First-principles data

| formula | symmetry | system | theory | remark | calculated bandgap [eV] | lab value |
|---|---|---|---|---|---|---|
| In2Cd2O5 | No. 194 | on the lattice of Zn2In2O5 | HSE06@PBE | - | 1.8 | - |
| VNb3Se8 | No. 156 | +3.38% shear strain between [0001] and [1-100] | PBE+D3(BJ) | - | 0.0 | - |
| W3ZrSi8 | No. 38 | on the lattice of ZrTi3Si8 | r2SCAN | - | 0.0 | - |
| AlGaNSb | No. 156 | - | vdW-DF-cx | - | 0.0 | - |
| trigonal Se | P3221 | - | LDA | - | 0.2 | band gap = 1.8 eV (0 K) |
| half-Heusler PtTiGe | No. 216 | +1.6% biaxial strain in the (001) plane, other dimensions held | HSE06 | - | 1.5 | - |
| manganous sulfide | No. 166 | -2.25% biaxial strain in the (0001) plane | PBE | - | 0.5 | - |
| ordered Cd3Sb1.5As0.5 | No. 166 | - | LAK | - | 0.0 | - |
| Al2In4P3Sb3 | No. 8 | -1.5% biaxial strain in the (001) plane | LDA | doubtful: the gap is so narrow that the bands may be crossed or inverted | 0.1 | - |
| NiCo3Si8 | No. 166 | - | PBE | - | 0.0 | - |
| B6N5Sb | No. 8 | - | HSE06 | - | 0.0 | - |
| AlB2N2P | Cm | - | HSEsol | - | 2.2 | - |
| ordered TlCl0.5Br0.5 | No. 123 | - | HSE06@PBE | - | 2.7 | - |
| HfAg4Se2S2 | No. 113 | - | r2SCAN | - | 1.4 | - |
| NiRu3 | No. 71 | at 1.5 GPa | vdW-DF-cx | - | 0.0 | - |
| ordered Ge2.5Si0.5N4 | No. 82 | +3% biaxial strain in the (001) plane | HSE06@PBE | - | 2.9 | - |